## Ta2Nb4VN7 in P-6m2
r²SCAN+D3(BJ) results
computed E_LUMO − E_HOMO: 0.000 eV